Relaxed structures from a DFT study of the reaction O-H* + (O)2Zr(NEtMe)2* → (O)3Zr(NEtMe)* + HNEtMe (later ligand exchange; following O-H* + Zr(NEtMe)4 → O-Zr(NEtMe)3* + HNEtMe and then O-H* + O-Zr(NEtMe)3* → (O)2Zr(NEtMe)2* + HNEtMe; the grafted Zr is bonded to four O of the surface) on hydroxylated monoclinic ZrO2(-111), with 4.5 bridging OH per nm²

They can include metastable forms, forms that only their symmetry keeps from distorting, and reference structures, such as a clean host or a free molecule. Many lattices were held, and may come from another functional. Learned potentials proposed many of the starting structures, and made any amorphous part.

A slab (6 C, 26 H, 2 N, 78 O and 37 Zr atoms), relaxed in r2SCAN+rVV10 with the first 45 atoms held:
149
Lattice="11.9703 0 0 -4.9808 11.1149 0 0 0 27.5" pbc="T T F"
H 0.136 2.003 6.001
H 6.455 5.707 6.001
H 0.808 9.414 6
H 7.439 2.71 6.131
H 1.79 6.416 6.131
H -3.862 10.115 6.135
O -0.314 2.757 6.399
O 6.005 6.461 6.4
O 0.357 10.167 6.4
O 7.946 3.331 6.665
O 2.297 7.037 6.664
O -3.355 10.739 6.665
O 10.665 0.424 7.316
O 5.014 4.129 7.315
O -0.636 7.834 7.316
O 4.15 0.677 7.63
O 8.146 0.699 7.563
Zr 9.684 2.355 7.648
O -1.501 4.382 7.631
O 2.496 4.404 7.561
Zr 4.033 6.059 7.648
O -3.154 8.109 7.562
O 4.819 8.087 7.63
Zr -1.617 9.764 7.648
Zr 3.741 2.632 8.046
Zr -1.91 6.337 8.046
Zr 4.411 10.042 8.046
Zr 6.226 0.108 8.101
Zr 0.575 3.813 8.1
Zr 6.894 7.518 8.101
O 1.75 2.014 8.175
O 8.07 5.719 8.178
O 2.42 9.424 8.178
Zr 0.501 0.4 8.405
Zr 6.821 4.106 8.405
Zr 1.17 7.811 8.405
O 5.89 2.14 8.743
O 0.24 5.845 8.743
O 6.559 9.55 8.743
O -0.659 2.231 9.026
O 5.661 5.936 9.027
O 0.01 9.641 9.027
O 8.57 3.07 9.241
O 2.919 6.775 9.241
O -2.731 10.48 9.24
O 3.788 3.027 10.001
O -1.852 6.716 9.982
O 4.482 10.415 9.987
O 6.682 0.203 10.313
O 1.029 3.89 10.329
O 7.354 7.603 10.31
O 6.553 4.013 10.537
O 0.907 7.722 10.548
O 0.259 0.319 10.551
Zr 6.223 9.43 10.831
Zr 5.545 2.047 10.86
Zr -0.098 5.742 10.892
O 4.246 0.476 11.004
O -1.407 4.159 11.045
O 4.911 7.872 11.044
Zr 6.046 6.039 11.124
Zr -0.271 2.341 11.176
Zr 0.398 9.747 11.163
Zr 8.618 3.537 11.254
Zr 2.952 7.224 11.271
Zr -2.661 11 11.263
O 9.738 1.717 11.387
O 4.1 5.43 11.431
O -1.564 9.162 11.434
Zr 8.433 0.165 11.565
Zr 2.76 3.876 11.631
Zr -2.813 7.53 11.582
O 2.489 9.27 11.821
O 1.783 1.9 11.913
O 8.089 5.56 11.864
O 7.291 1.984 12.107
O 1.639 5.691 12.103
O -3.989 9.395 12.09
O 4.523 2.9 12.49
O -1.12 6.614 12.459
O 5.27 10.319 12.456
O -0.249 2.729 13.22
O 6.092 6.537 13.155
O 0.475 10.232 13.162
O 2.636 0.016 13.439
O 8.957 3.607 13.388
O 3.234 7.318 13.488
O 8.127 0.031 13.656
O -3.229 7.414 13.697
O 2.459 3.778 13.78
Zr 7.823 5.424 13.994
Zr 2.248 9.22 13.956
Zr 1.531 1.786 14.079
Zr -3.576 9.477 14.133
Zr 7.754 2.057 14.333
O 6.536 3.884 14.269
Zr 4.545 3.295 14.445
O 0.789 7.695 14.413
Zr 5.289 10.65 14.41
O 0.32 0.143 14.499
Zr 1.997 5.832 14.523
Zr -1.229 6.956 14.578
O 0.045 5.151 14.7
Zr 5.058 7.227 14.696
O 5.823 1.523 14.826
O 9.825 1.474 14.815
Zr -1.374 3.52 14.789
O 6.532 8.854 14.812
O -1.687 9.119 14.838
Zr -0.529 10.97 14.857
O 4.14 5.316 15.004
O 9.521 5.37 15.123
O 4.051 9.101 15.107
O 3.316 1.725 15.206
O 1.313 9.954 15.607
O 6.725 6.264 15.745
O 0.366 2.611 15.791
O 8.601 3.074 16.043
H 7.283 6.897 16.213
O 2.126 6.72 16.33
H 0.862 3.175 16.392
H 8.155 3.841 16.423
O -0.852 7.254 16.585
Zr 0.751 8.259 16.613
H -2.514 9.321 17.048
N -0.682 10.332 17.108
H -2.669 11.064 17.447
H 5.956 0.435 17.456
H 4.417 1.284 17.606
C -2.053 10.154 17.583
H 3.463 9.47 17.66
C 4.933 0.332 17.835
H 2.548 7.38 18.174
N 2.089 8.19 18.609
C 3.068 9.291 18.664
H -2.098 9.899 18.651
H 2.578 10.2 19.015
H 0.994 5.81 19.267
H -0.31 7 19.269
H 3.899 9.054 19.341
C 4.968 0.184 19.355
H 0.356 10.307 19.636
H 3.983 0.31 19.808
H 5.631 0.935 19.795
C 0.579 6.664 19.812
C 1.603 7.775 19.938
H 1.171 8.65 20.432
H 2.457 7.452 20.552
H 0.265 6.319 20.799

A slab (3 C, 17 H, 1 N, 78 O and 37 Zr atoms), relaxed in r2SCAN+rVV10 with the first 45 atoms held:
136
Lattice="11.9703 0 0 -4.9808 11.1149 0 0 0 27.5" pbc="T T F"
H 0.136 2.003 6.001
H 6.455 5.707 6.001
H 0.808 9.414 6
H 7.439 2.71 6.131
H 1.79 6.416 6.131
H -3.862 10.115 6.135
O -0.314 2.757 6.399
O 6.005 6.461 6.4
O 0.357 10.167 6.4
O 7.946 3.331 6.665
O 2.297 7.037 6.664
O -3.355 10.739 6.665
O 10.665 0.424 7.316
O 5.014 4.129 7.315
O -0.636 7.834 7.316
O 4.15 0.677 7.63
O 8.146 0.699 7.563
Zr 9.684 2.355 7.648
O -1.501 4.382 7.631
O 2.496 4.404 7.561
Zr 4.033 6.059 7.648
O -3.154 8.109 7.562
O 4.819 8.087 7.63
Zr -1.617 9.764 7.648
Zr 3.741 2.632 8.046
Zr -1.91 6.337 8.046
Zr 4.411 10.042 8.046
Zr 6.226 0.108 8.101
Zr 0.575 3.813 8.1
Zr 6.894 7.518 8.101
O 1.75 2.014 8.175
O 8.07 5.719 8.178
O 2.42 9.424 8.178
Zr 0.501 0.4 8.405
Zr 6.821 4.106 8.405
Zr 1.17 7.811 8.405
O 5.89 2.14 8.743
O 0.24 5.845 8.743
O 6.559 9.55 8.743
O -0.659 2.231 9.026
O 5.661 5.936 9.027
O 0.01 9.641 9.027
O 8.57 3.07 9.241
O 2.919 6.775 9.241
O -2.731 10.48 9.24
O 3.798 3.031 9.996
O -1.85 6.736 9.983
O 4.471 10.413 9.995
O 6.688 0.198 10.313
O 1.027 3.892 10.329
O 7.355 7.607 10.316
O 6.56 4.02 10.546
O 0.909 7.727 10.542
O 0.252 0.316 10.55
Zr 6.226 9.434 10.838
Zr 5.554 2.041 10.857
Zr -0.114 5.747 10.897
O 4.243 0.474 10.979
O -1.414 4.159 11.022
O 4.909 7.878 11.032
Zr 6.048 6.05 11.142
Zr 0.401 9.739 11.131
Zr -0.279 2.342 11.173
Zr 8.615 3.544 11.262
Zr 2.957 7.244 11.271
Zr -2.668 10.995 11.257
O 9.732 1.72 11.401
O 4.104 5.434 11.441
O -1.547 9.162 11.462
Zr 8.429 0.159 11.591
Zr 2.766 3.869 11.605
Zr -2.812 7.534 11.604
O 1.779 1.894 11.899
O 8.09 5.581 11.887
O 2.452 9.279 11.87
O 7.293 1.983 12.115
O 1.652 5.693 12.094
O -3.991 9.396 12.102
O 4.529 2.88 12.48
O -1.146 6.577 12.462
O 5.251 10.319 12.465
O 0.476 10.332 13.135
O -0.241 2.765 13.207
O 6.113 6.58 13.174
O 2.642 0.006 13.403
O 8.968 3.634 13.389
O 3.288 7.351 13.442
O 8.095 0.032 13.693
O 2.459 3.771 13.741
O -3.16 7.473 13.745
Zr 7.842 5.458 14.018
Zr 2.199 9.2 14.018
Zr 1.523 1.799 14.063
O 0.798 7.657 14.157
Zr -3.595 9.502 14.18
Zr 7.764 2.079 14.34
O 6.557 3.899 14.257
Zr 4.566 3.298 14.427
Zr 2.022 5.827 14.38
Zr 5.258 10.66 14.419
O 0.305 0.169 14.473
Zr -1.149 6.993 14.624
O 0.083 5.176 14.711
Zr 5.025 7.237 14.719
Zr -0.538 10.99 14.703
O 9.826 1.499 14.792
Zr -1.365 3.546 14.786
O 6.501 8.882 14.833
O 5.835 1.532 14.851
O 4.162 5.293 14.916
O -2.407 5.405 15.124
O 4.003 9.126 15.113
O -1.776 9.293 15.1
O 3.32 1.718 15.168
O 1.029 9.862 15.694
O 0.375 2.627 15.769
O 6.719 6.274 15.751
O 8.634 3.109 16.034
O 2.364 6.84 16.126
H 7.254 6.89 16.264
H 0.866 3.177 16.39
H 8.197 3.866 16.444
O -0.673 7.245 16.583
Zr 1.002 8.104 16.844
H 3.192 9.952 17.739
H 3.747 8.281 17.979
C 3.488 9.213 18.494
N 1.171 8.496 18.864
H 4.392 9.587 18.98
H -0.801 7.922 19.302
C 2.375 8.985 19.504
C 0.091 8.296 19.811
H 2.164 9.928 20.039
H 2.717 8.27 20.273
H -0.177 9.232 20.326
H 0.365 7.565 20.59

A slab (3 C, 17 H, 1 N, 78 O and 37 Zr atoms), relaxed in r2SCAN+rVV10 with the first 45 atoms held:
136
Lattice="11.9703 0 0 -4.9808 11.1149 0 0 0 27.5" pbc="T T F"
H 0.136 2.003 6.001
H 6.455 5.707 6.001
H 0.808 9.414 6
H 7.439 2.71 6.131
H 1.79 6.416 6.131
H -3.862 10.115 6.135
O -0.314 2.757 6.399
O 6.005 6.461 6.4
O 0.357 10.167 6.4
O 7.946 3.331 6.665
O 2.297 7.037 6.664
O -3.355 10.739 6.665
O 10.665 0.424 7.316
O 5.014 4.129 7.315
O -0.636 7.834 7.316
O 4.15 0.677 7.63
O 8.146 0.699 7.563
Zr 9.684 2.355 7.648
O -1.501 4.382 7.631
O 2.496 4.404 7.561
Zr 4.033 6.059 7.648
O -3.154 8.109 7.562
O 4.819 8.087 7.63
Zr -1.617 9.764 7.648
Zr 3.741 2.632 8.046
Zr -1.91 6.337 8.046
Zr 4.411 10.042 8.046
Zr 6.226 0.108 8.101
Zr 0.575 3.813 8.1
Zr 6.894 7.518 8.101
O 1.75 2.014 8.175
O 8.07 5.719 8.178
O 2.42 9.424 8.178
Zr 0.501 0.4 8.405
Zr 6.821 4.106 8.405
Zr 1.17 7.811 8.405
O 5.89 2.14 8.743
O 0.24 5.845 8.743
O 6.559 9.55 8.743
O -0.659 2.231 9.026
O 5.661 5.936 9.027
O 0.01 9.641 9.027
O 8.57 3.07 9.241
O 2.919 6.775 9.241
O -2.731 10.48 9.24
O 3.798 3.03 9.995
O -1.85 6.737 9.983
O 4.471 10.413 9.994
O 6.688 0.199 10.313
O 1.027 3.893 10.329
O 7.355 7.607 10.316
O 6.56 4.02 10.546
O 0.909 7.726 10.542
O 0.252 0.316 10.55
Zr 6.226 9.435 10.837
Zr 5.554 2.041 10.856
Zr -0.115 5.747 10.897
O 4.244 0.474 10.979
O -1.414 4.159 11.02
O 4.91 7.878 11.03
Zr 6.048 6.051 11.144
Zr 0.402 9.739 11.131
Zr -0.279 2.343 11.172
Zr 8.615 3.545 11.262
Zr 2.958 7.246 11.27
Zr -2.667 10.995 11.256
O 9.733 1.721 11.402
O 4.104 5.434 11.44
O -1.546 9.162 11.464
Zr 8.429 0.159 11.59
Zr 2.766 3.869 11.604
Zr -2.812 7.534 11.605
O 1.779 1.894 11.898
O 8.089 5.582 11.887
O 2.453 9.28 11.869
O 7.293 1.984 12.115
O 1.652 5.694 12.095
O -3.99 9.396 12.102
O 4.529 2.88 12.48
O -1.149 6.572 12.462
O 5.251 10.32 12.464
O 0.478 10.335 13.134
O -0.239 2.771 13.206
O 6.111 6.579 13.177
O 2.643 0.008 13.402
O 8.968 3.637 13.389
O 3.293 7.353 13.437
O 8.095 0.033 13.693
O 2.459 3.773 13.739
O -3.158 7.474 13.746
Zr 7.842 5.461 14.019
Zr 2.201 9.198 14.018
Zr 1.524 1.801 14.062
O 0.797 7.657 14.136
Zr -3.595 9.503 14.18
Zr 7.764 2.081 14.338
O 6.557 3.9 14.257
Zr 4.566 3.299 14.427
Zr 2.023 5.831 14.372
Zr 5.259 10.663 14.417
O 0.306 0.172 14.471
Zr -1.144 6.998 14.626
O 0.091 5.18 14.719
Zr 5.021 7.239 14.723
Zr -0.537 10.992 14.7
O 9.827 1.502 14.791
Zr -1.365 3.549 14.786
O 6.502 8.884 14.833
O 5.836 1.534 14.851
O 4.157 5.294 14.919
O -2.403 5.409 15.124
O 4.007 9.131 15.111
O -1.776 9.295 15.099
O 3.32 1.72 15.167
O 1.028 9.862 15.691
O 0.375 2.629 15.769
O 6.719 6.274 15.752
O 8.634 3.112 16.033
O 2.384 6.881 16.107
H 7.256 6.888 16.267
H 0.867 3.184 16.382
H 8.196 3.869 16.442
O -0.66 7.257 16.582
Zr 1.015 8.118 16.852
H 3.29 9.855 17.715
H 3.783 8.191 18.093
C 3.536 9.165 18.532
N 1.18 8.566 18.862
H 4.433 9.549 19.023
H -0.823 8.078 19.27
C 2.383 9.042 19.514
C 0.068 8.448 19.786
H 2.194 10.023 19.984
H -0.184 9.417 20.245
H 2.669 8.361 20.335
H 0.294 7.748 20.606

A slab (3 C, 17 H, 1 N, 78 O and 37 Zr atoms), relaxed in r2SCAN+rVV10 with the first 45 atoms held:
136
Lattice="11.9703 0 0 -4.9808 11.1149 0 0 0 27.5" pbc="T T F"
H 0.136 2.003 6.001
H 6.455 5.707 6.001
H 0.808 9.414 6
H 7.439 2.71 6.131
H 1.79 6.416 6.131
H -3.862 10.115 6.135
O -0.314 2.757 6.399
O 6.005 6.461 6.4
O 0.357 10.167 6.4
O 7.946 3.331 6.665
O 2.297 7.037 6.664
O -3.355 10.739 6.665
O 10.665 0.424 7.316
O 5.014 4.129 7.315
O -0.636 7.834 7.316
O 4.15 0.677 7.63
O 8.146 0.699 7.563
Zr 9.684 2.355 7.648
O -1.501 4.382 7.631
O 2.496 4.404 7.561
Zr 4.033 6.059 7.648
O -3.154 8.109 7.562
O 4.819 8.087 7.63
Zr -1.617 9.764 7.648
Zr 3.741 2.632 8.046
Zr -1.91 6.337 8.046
Zr 4.411 10.042 8.046
Zr 6.226 0.108 8.101
Zr 0.575 3.813 8.1
Zr 6.894 7.518 8.101
O 1.75 2.014 8.175
O 8.07 5.719 8.178
O 2.42 9.424 8.178
Zr 0.501 0.4 8.405
Zr 6.821 4.106 8.405
Zr 1.17 7.811 8.405
O 5.89 2.14 8.743
O 0.24 5.845 8.743
O 6.559 9.55 8.743
O -0.659 2.231 9.026
O 5.661 5.936 9.027
O 0.01 9.641 9.027
O 8.57 3.07 9.241
O 2.919 6.775 9.241
O -2.731 10.48 9.24
O 3.799 3.032 9.995
O -1.851 6.736 9.983
O 4.472 10.413 9.995
O 6.688 0.198 10.312
O 1.027 3.891 10.329
O 7.355 7.608 10.317
O 6.561 4.02 10.546
O 0.91 7.728 10.542
O 0.252 0.315 10.551
Zr 6.227 9.433 10.839
Zr 5.553 2.041 10.856
Zr -0.115 5.749 10.898
O 4.243 0.475 10.979
O -1.413 4.159 11.026
O 4.91 7.877 11.033
Zr 6.051 6.051 11.141
Zr 0.4 9.74 11.128
Zr -0.277 2.343 11.172
Zr 8.616 3.545 11.262
Zr 2.958 7.24 11.271
Zr -2.668 10.995 11.255
O 9.733 1.72 11.4
O 4.107 5.434 11.441
O -1.548 9.166 11.459
Zr 8.432 0.161 11.588
Zr 2.766 3.869 11.606
Zr -2.807 7.534 11.61
O 1.78 1.895 11.898
O 8.093 5.581 11.887
O 2.454 9.278 11.866
O 7.294 1.982 12.114
O 1.653 5.694 12.09
O -3.99 9.395 12.104
O 4.529 2.88 12.48
O -1.138 6.588 12.462
O 5.248 10.315 12.47
O 0.474 10.327 13.133
O -0.241 2.759 13.208
O 6.117 6.581 13.171
O 2.64 0.008 13.401
O 8.969 3.633 13.389
O 3.285 7.351 13.448
O 8.094 0.032 13.692
O 2.46 3.769 13.743
O -3.158 7.473 13.752
Zr 7.844 5.458 14.018
Zr 2.205 9.205 14.001
Zr 1.52 1.799 14.063
O 0.811 7.664 14.19
Zr -3.596 9.503 14.184
Zr 7.763 2.079 14.34
O 6.557 3.898 14.255
Zr 4.566 3.299 14.427
Zr 2.019 5.821 14.391
Zr 5.253 10.657 14.425
O 0.301 0.168 14.475
Zr -1.148 6.986 14.645
O 0.074 5.17 14.697
Zr 5.032 7.237 14.716
Zr -0.546 10.994 14.698
O 9.825 1.496 14.793
Zr -1.367 3.545 14.787
O 6.495 8.882 14.831
O 5.834 1.532 14.853
O 4.168 5.297 14.915
O -2.412 5.4 15.131
O 3.989 9.12 15.129
O -1.781 9.309 15.109
O 3.319 1.718 15.167
O 6.722 6.271 15.749
O 1.03 9.872 15.697
O 0.376 2.629 15.77
O 8.63 3.105 16.035
O 2.316 6.757 16.164
H 7.258 6.876 16.274
H 0.865 3.175 16.394
H 8.195 3.864 16.442
O -0.665 7.246 16.577
Zr 1.027 8.128 16.815
H 1.504 10.685 18.363
H 2.019 5.981 18.76
N 1.35 8.629 18.793
H 0.253 6.13 18.907
C 1.512 10.004 19.222
C 1.204 6.264 19.435
H 2.465 10.157 19.753
C 1.365 7.702 19.904
H 0.705 10.318 19.905
H 1.213 5.574 20.282
H 2.31 7.803 20.467
H 0.559 7.95 20.618

A slab (3 C, 17 H, 1 N, 78 O and 37 Zr atoms), relaxed in r2SCAN+rVV10 with the first 45 atoms held:
136
Lattice="11.9703 0 0 -4.9808 11.1149 0 0 0 27.5" pbc="T T F"
H 0.136 2.003 6.001
H 6.455 5.707 6.001
H 0.808 9.414 6
H 7.439 2.71 6.131
H 1.79 6.416 6.131
H -3.862 10.115 6.135
O -0.314 2.757 6.399
O 6.005 6.461 6.4
O 0.357 10.167 6.4
O 7.946 3.331 6.665
O 2.297 7.037 6.664
O -3.355 10.739 6.665
O 10.665 0.424 7.316
O 5.014 4.129 7.315
O -0.636 7.834 7.316
O 4.15 0.677 7.63
O 8.146 0.699 7.563
Zr 9.684 2.355 7.648
O -1.501 4.382 7.631
O 2.496 4.404 7.561
Zr 4.033 6.059 7.648
O -3.154 8.109 7.562
O 4.819 8.087 7.63
Zr -1.617 9.764 7.648
Zr 3.741 2.632 8.046
Zr -1.91 6.337 8.046
Zr 4.411 10.042 8.046
Zr 6.226 0.108 8.101
Zr 0.575 3.813 8.1
Zr 6.894 7.518 8.101
O 1.75 2.014 8.175
O 8.07 5.719 8.178
O 2.42 9.424 8.178
Zr 0.501 0.4 8.405
Zr 6.821 4.106 8.405
Zr 1.17 7.811 8.405
O 5.89 2.14 8.743
O 0.24 5.845 8.743
O 6.559 9.55 8.743
O -0.659 2.231 9.026
O 5.661 5.936 9.027
O 0.01 9.641 9.027
O 8.57 3.07 9.241
O 2.919 6.775 9.241
O -2.731 10.48 9.24
O 3.799 3.029 9.995
O -1.849 6.738 9.983
O 4.471 10.415 9.994
O 6.688 0.199 10.313
O 1.027 3.895 10.331
O 7.356 7.607 10.318
O 0.252 0.316 10.55
O 6.56 4.02 10.546
O 0.908 7.726 10.543
Zr 6.227 9.436 10.837
Zr 5.554 2.04 10.857
Zr -0.116 5.749 10.898
O 4.243 0.474 10.98
O -1.415 4.159 11.018
O 4.911 7.878 11.028
Zr 6.047 6.052 11.147
Zr 0.402 9.739 11.133
Zr -0.28 2.344 11.171
Zr 8.615 3.546 11.263
Zr 2.959 7.25 11.268
Zr -2.667 10.995 11.256
O 9.732 1.722 11.404
O 4.102 5.435 11.439
O -1.546 9.162 11.467
Zr 8.428 0.16 11.591
Zr 2.767 3.868 11.602
Zr -2.812 7.533 11.606
O 1.778 1.892 11.897
O 8.086 5.583 11.89
O 2.453 9.282 11.868
O 7.293 1.984 12.117
O 1.652 5.696 12.098
O -3.991 9.397 12.103
O 4.529 2.88 12.48
O -1.154 6.567 12.466
O 5.25 10.319 12.463
O 0.481 10.339 13.133
O -0.238 2.776 13.205
O 6.104 6.575 13.181
O 2.643 0.007 13.405
O 8.967 3.639 13.39
O 3.299 7.36 13.429
O 8.096 0.033 13.694
O 2.457 3.772 13.734
O -3.163 7.476 13.747
Zr 7.839 5.465 14.022
Zr 2.203 9.196 14.021
Zr 1.523 1.802 14.061
O 0.79 7.66 14.114
Zr -3.597 9.502 14.18
Zr 7.766 2.082 14.34
O 6.556 3.901 14.263
Zr 4.565 3.3 14.427
Zr 2.017 5.833 14.356
Zr 5.259 10.665 14.416
O 0.305 0.173 14.471
Zr -1.146 7.01 14.632
O 0.098 5.182 14.728
Zr 5.009 7.239 14.73
Zr -0.537 10.995 14.697
O 9.826 1.506 14.79
Zr -1.365 3.553 14.785
O 6.5 8.885 14.833
O 5.835 1.532 14.851
O 4.148 5.291 14.92
O -2.4 5.415 15.122
O 4.007 9.139 15.121
O -1.773 9.286 15.096
O 3.319 1.722 15.166
O 1.026 9.864 15.69
O 0.375 2.629 15.768
O 6.713 6.276 15.754
O 8.641 3.118 16.033
O 2.413 6.934 16.065
H 7.246 6.895 16.267
H 0.87 3.195 16.37
H 8.203 3.876 16.441
O -0.644 7.254 16.588
Zr 1.029 8.128 16.848
H 3.332 9.081 17.904
N 1.476 8.607 18.795
C 2.848 9.072 18.894
H -1.206 8.809 19.27
H 2.909 10.099 19.287
H -0.706 7.133 19.503
H 3.46 8.426 19.543
C -0.648 8.138 19.93
C 0.793 8.591 20.068
H 0.824 9.597 20.521
H 1.324 7.928 20.775
H -1.147 8.128 20.902

A slab (3 C, 17 H, 1 N, 78 O and 37 Zr atoms), relaxed in r2SCAN+rVV10 with the first 45 atoms held:
136
Lattice="11.9703 0 0 -4.9808 11.1149 0 0 0 27.5" pbc="T T F"
H 0.136 2.003 6.001
H 6.455 5.707 6.001
H 0.808 9.414 6
H 7.439 2.71 6.131
H 1.79 6.416 6.131
H -3.862 10.115 6.135
O -0.314 2.757 6.399
O 6.005 6.461 6.4
O 0.357 10.167 6.4
O 7.946 3.331 6.665
O 2.297 7.037 6.664
O -3.355 10.739 6.665
O 10.665 0.424 7.316
O 5.014 4.129 7.315
O -0.636 7.834 7.316
O 4.15 0.677 7.63
O 8.146 0.699 7.563
Zr 9.684 2.355 7.648
O -1.501 4.382 7.631
O 2.496 4.404 7.561
Zr 4.033 6.059 7.648
O -3.154 8.109 7.562
O 4.819 8.087 7.63
Zr -1.617 9.764 7.648
Zr 3.741 2.632 8.046
Zr -1.91 6.337 8.046
Zr 4.411 10.042 8.046
Zr 6.226 0.108 8.101
Zr 0.575 3.813 8.1
Zr 6.894 7.518 8.101
O 1.75 2.014 8.175
O 8.07 5.719 8.178
O 2.42 9.424 8.178
Zr 0.501 0.4 8.405
Zr 6.821 4.106 8.405
Zr 1.17 7.811 8.405
O 5.89 2.14 8.743
O 0.24 5.845 8.743
O 6.559 9.55 8.743
O -0.659 2.231 9.026
O 5.661 5.936 9.027
O 0.01 9.641 9.027
O 8.57 3.07 9.241
O 2.919 6.775 9.241
O -2.731 10.48 9.24
O 3.787 3.026 10.003
O -1.853 6.713 9.982
O 4.485 10.417 9.987
O 6.68 0.206 10.314
O 1.03 3.889 10.331
O 7.352 7.603 10.311
O 6.551 4.013 10.538
O 0.261 0.32 10.553
O 0.906 7.721 10.551
Zr 6.223 9.431 10.832
Zr 5.544 2.047 10.862
Zr -0.096 5.741 10.892
O 4.246 0.476 11.007
O 4.91 7.872 11.05
O -1.406 4.16 11.051
Zr 6.045 6.039 11.125
Zr -0.27 2.341 11.179
Zr 0.397 9.749 11.165
Zr 8.617 3.538 11.254
Zr 2.951 7.221 11.271
Zr -2.661 11 11.267
O 9.738 1.72 11.386
O 4.099 5.428 11.43
O -1.566 9.161 11.435
Zr 8.435 0.17 11.56
Zr 2.759 3.873 11.635
Zr -2.816 7.532 11.579
O 2.495 9.272 11.81
O 1.785 1.899 11.919
O 8.085 5.56 11.864
O 7.289 1.986 12.108
O 1.638 5.687 12.109
O -3.99 9.395 12.091
O 4.522 2.897 12.497
O -1.12 6.616 12.455
O 5.276 10.325 12.455
O -0.249 2.721 13.224
O 6.085 6.531 13.159
O 0.474 10.229 13.162
O 2.636 0.014 13.443
O 8.953 3.604 13.387
O 3.222 7.311 13.491
O 8.131 0.035 13.648
O -3.233 7.41 13.693
O 2.457 3.777 13.786
Zr 2.267 9.232 13.94
Zr 7.816 5.419 13.993
Zr 1.532 1.782 14.087
Zr -3.575 9.475 14.136
Zr 7.756 2.057 14.335
O 6.532 3.879 14.277
O 0.782 7.693 14.421
Zr 5.296 10.651 14.412
O 0.325 0.14 14.513
Zr 4.542 3.29 14.453
Zr 2.004 5.825 14.531
Zr -1.246 6.944 14.566
O 0.05 5.15 14.692
Zr 5.059 7.23 14.705
O 5.826 1.521 14.841
O 9.825 1.474 14.81
Zr -1.373 3.514 14.792
O 6.537 8.85 14.814
O -1.697 9.116 14.854
Zr -0.522 10.966 14.877
O 4.128 5.316 15.009
O 9.517 5.363 15.117
O 4.061 9.099 15.082
O 3.319 1.721 15.216
O 1.34 9.948 15.584
O 6.724 6.261 15.742
O 0.362 2.613 15.791
O 8.611 3.075 16.038
H 7.28 6.88 16.229
H 0.845 3.151 16.427
H 8.173 3.845 16.421
O 2.126 6.752 16.357
Zr 0.757 8.213 16.528
O -0.85 7.221 16.559
N -0.611 10.277 17.077
H -2.492 9.351 17.157
H 5.949 0.544 17.357
C -1.922 10.11 17.699
H -2.499 11.05 17.723
C 0.254 11.085 17.955
H 1.833 9.644 18.397
H 4.638 0.7 18.523
H -1.845 9.756 18.739
C 1.038 10.203 18.927
H 0.379 9.495 19.444
H 1.573 10.776 19.69
